Calculated properties

Q: What does r²SCAN give for rhombohedral Al<sub>4</sub>Hf<sub>3</sub>C<sub>6</sub> (R-3m, #166)?
A: The bulk modulus is 205 GPa.

Q: What does r²SCAN give for trigonal ZnBaO<sub>2</sub> (P3<sub>1</sub>21, #152)?
A: The electronic permittivity is 3.87, the lowest optical vibration at Γ is 76 cm⁻¹ and the highest vibration at Γ, with the longitudinal shift is 626 cm⁻¹.

Task: estimate the Meep, on r2SCAN with the gap of HSE06 result for β′-MoO<sub>3</sub> (P2<sub>1</sub>/c, #14).
Answer: efficiency of a flat lens's zone at 633 nm 57.2 %

Q: What does r2SCAN, averaged at 300 K, over all directions give for cubic RuAs<sub>12</sub>O<sub>20</sub> (I23, #197)?
A: The mean hole mass is 3.50 mₑ.

Task: estimate the r²SCAN result for tetragonal SnIn<sub>2</sub>AgBa (I4mm, #107).
Answer: shear modulus 23 GPa and Young's modulus 60 GPa

Task: estimate the r²SCAN result for monoclinic Hf<sub>5</sub>ScN<sub>5</sub> (C2/m, #12).
Answer: shear modulus 143 GPa and Young's modulus 357 GPa

Task: estimate the r²SCAN result for NaMo6Se8 (R-3).
Answer: calculated band gap 0.00 eV

Q: What does r²SCAN give for tetragonal Hf<sub>2</sub>Si (I4/mcm, #140)?
A: The net moment is 0.00 μB per atom.

Q: What does r2SCAN+DMFT at 600 K with a fixed double counting give for tetragonal Rh<sub>4</sub>Mn (I4/m, #87)?
A: The resistivity's change with a tenth of the assumed scattering rate is 15 %, the paramagnet's power factor at 600 K by DMFT is 0.7 μW/(cm K²) and the paramagnet's electronic thermal conductivity at 600 K by DMFT is 29.6 W/(m K).

Q: What does r²SCAN give for orthorhombic Ni<sub>2</sub>B (Pnma, #62)?
A: The shear modulus is 89 GPa and the Young's modulus is 240 GPa.

Q: What does r²SCAN give for tetragonal AlLiTe<sub>2</sub> (I-42d, #122)?
A: The lattice thermal conductivity along a at 300 K by the Boltzmann equation in r2SCAN is 6.45 W/(m K), the lattice thermal conductivity along b at 300 K by the Boltzmann equation in r2SCAN is 6.45 W/(m K), the lattice thermal conductivity along c at 300 K by the Boltzmann equation in r2SCAN is 8.63 W/(m K), the free path beyond which half of the heat is carried at 300 K by the Boltzmann equation in r2SCAN is 117.9 nm, the mean lattice thermal conductivity with one isotope of each element at 300 K by the Boltzmann equation in r2SCAN is 7.49 W/(m K) and the share of the heat-carrying phonons' scattering that is by four-phonon collisions at 300 K by the Boltzmann equation in r2SCAN is 14.1 %.

Q: What does Boltzmann equation in r2SCAN+rVV10 give for sulvanite NbCu<sub>3</sub>Te<sub>4</sub> (P-43m, #215)?
A: The share of the lattice thermal conductivity that is tunnelling between modes at 300 K by the Boltzmann equation in r2SCAN is 1.11 %, the ratio of the best direction's lattice thermal conductivity to the worst's at 300 K by the Boltzmann equation in r2SCAN is 1.00, the lattice thermal conductivity in its worst direction at 300 K by the Boltzmann equation in r2SCAN is 5.68 W/(m K), the mean width of the phonons, as a share of their frequency, at 300 K by the Boltzmann equation in r2SCAN is 1.01 % and the mean lattice thermal conductivity at 300 K by the Boltzmann equation in r2SCAN is 5.68 W/(m K).

Q: What does Boltzmann equation in r2SCAN+U give for monoclinic Mo<sub>2</sub>Ca<sub>3</sub>O<sub>7</sub> (Cc, #9) (remark: without scattering by spins)?
A: The ratio of the best direction's lattice thermal conductivity to the worst's at 300 K by the Boltzmann equation in r2SCAN+U is 1.30, the lattice thermal conductivity in its worst direction at 300 K by the Boltzmann equation in r2SCAN+U is 4.29 W/(m K) and the mean lattice thermal conductivity in r2SCAN+U at 300 K is 4.97 W/(m K).

Task: estimate the r²SCAN result for CaSn(AsO4)2 (C2/m).
Answer: calculated band gap 3.11 eV

Q: What does r²SCAN give for orthorhombic SnZrGe (Cmcm, #63)?
A: The shear modulus is 59 GPa and the Young's modulus is 149 GPa.

Task: estimate the r²SCAN result for orthorhombic Sn<sub>2</sub>Co<sub>2</sub>Sc (Pmmn, #59).
Answer: largest atomic moment 1.28 μB, magnetisation 0.00 T, size of the spin polarisation at Fermi level 0.00 % and lead of parallel spins over the best other order -10 meV per magnetic atom